First-principles data

Ga3AlP2As2 (space group Cm) by DFT-PBE → E_form -0.42 eV atom⁻¹
Pt6SiGe2 (space group P-6) by DFT-PBE → E_form -0.43 eV atom⁻¹
ordered FeTe1.5S0.5 (space group Pm) by DFT-PBEsol → E_form -0.28 eV atom⁻¹
NaTh3 (space group Pm-3m) by PET-OMat-S (machine-learned potential) → E_form 0.36 eV atom⁻¹
MnV3Fe4Co4Si4 (space group P-43m) by PET-OMat-S (machine-learned potential) → E_form -0.46 eV atom⁻¹
Cd3Al2SnO8 (space group Cm) by DFT-PBE → E_form -1.80 eV atom⁻¹
SnPbPt2S3Se5, free-standing 2D crystal by DFT-PBE → E_form -0.31 eV atom⁻¹
Ta2NbW5C2N6 (space group I4mm) by DFT (LDA) → E_form -0.60 eV atom⁻¹
CsMgBr3 (space group R-3m) by PBEsol+D3(BJ) → E_form -2.11 eV atom⁻¹
IrPdGe (space group P4/nmm) by PET-MAD-S 1.6 (machine-learned potential) → E_form -0.28 eV atom⁻¹
GeC3Si12 (space group R3) by PET-MAD-S 1.6 (machine-learned potential) → E_form 0.40 eV atom⁻¹
Ag2CuSn (space group Pmn21) by DFT-PBE (remark: doubtful: it includes the strain energy of another functional's geometry) → E_form 0.08 eV atom⁻¹
CrGaS2Br2 (space group Pmm2) by rev-vdW-DF2 → E_form -0.85 eV atom⁻¹
WMoN2 (space group P3m1) by DFT-PBE → E_form -0.11 eV atom⁻¹
La3LuN4 (space group Pm-3m) by PET-OMat-S+D3(BJ) (machine-learned potential) → E_form -1.52 eV atom⁻¹
LaBi2Pb (space group P4/mmm) by DFT (r2SCAN) → E_form -0.61 eV atom⁻¹